Simulation summary

With M06-SX, we obtain for SrLaAsS (R3m, rhombohedral) (under +1.8% shear between [11$\bar{2}$0] and [0001]) a calculated band gap of 1.4 eV.